Calculated properties

At the r2SCAN level, PdB (P-1) shows a cell volume per atom of 11.4 A^3/atom.
At the r2SCAN level, hafnium monoxide (P-62m) (NM calculation) shows a cell volume per atom of 12.4 A^3/atom.
At the r2SCAN+rVV10 level, CoAs (Pnma) shows a largest local moment of 0.36 Bohr magnetons, a saturation magnetization of 0.15 T, a magnitude of the spin polarization at the Fermi level of 49 % and a FM stabilisation energy against the most favourable competing order of 10.8 meV per magnetic atom.
At the PBEsol+DMFT at 600 K with a fixed double counting, paramagnetic level, Ni2Pd3 (C2/m) shows an energy gap from paramagnetic DMFT of 0.0 eV, a correlation-induced mass enhancement calculated with DMFT of 2.09, a DMFT electronic specific heat coefficient per formula unit of 67.7 mJ/(mol K²), a largest unscreened (instantaneous) local moment along one axis within DMFT of 1.07 Bohr magnetons and a largest screened local moment along one axis from paramagnetic DMFT of 0.64 Bohr magnetons.
According to r2SCAN+rVV10, Ru2P2Se (Pmn21) has a cell volume per atom of 15.3 A^3/atom.
According to G0W0@HSE06 with spin-orbit coupling, NaCdBi (Pnma) (start: HSE06) has a G₀W₀ margin of the topological class of 1.02 eV, an E_inv (G0W0, negative for inverted bands) of -1.02 eV and a lasting inversion energy from one-shot GW of -1.02 eV.
At the HSE06 level, MgBeMo2N4 (R3m) shows a theoretical E_gap of 0.00 eV.
At the r2SCAN level, Co4Pd12S7 (111) (I-43m) shows a specific surface energy of 1.00 J/m².
According to r2SCAN+rVV10, Zn2In2Se5 (Pc) has a ρ_calc of 5.48 g/cm³, a ΔE vs. competing phases of 10 meV atom⁻¹ and an E_coh per atom of 3.21 eV per atom.
According to PET-MAD, harmonic, on a structure that the potential relaxed and DFT didn't, Ti2CO2 (Pmn21) has a lowest Γ-point optical phonon frequency from a machine-learned potential (negative if imaginary) of -125 cm^-1, a highest zone-centre mode wavenumber from an ML force field neglecting LO/TO splitting of 850 cm^-1, a lowest phonon frequency at cell-doubling wavevectors from a machine-learning potential (negative if imaginary) of -125 cm^-1, an imaginary soft-mode frequency from an ML potential (most negative value, 0 if none) of -125 cm^-1 and a highest phonon frequency from a machine-learned interatomic potential of 850 cm^-1.
According to r2SCAN, NaAl(CO3)2 (10-14) (R-3) has a specific surface energy of 0.57 J/m².
At the r2SCAN level, fluorite-type SrCl2 (Fm-3m) shows an elastic shear modulus of 15 GPa and a Young's modulus E of 40 GPa. Experiment gives SrCl2 (Fm-3m) a shear modulus of 14.34 GPa (fluorite, single crystal, 300 K, isotropic Hill average from single-crystal elastic constants, ultrasonic pulse).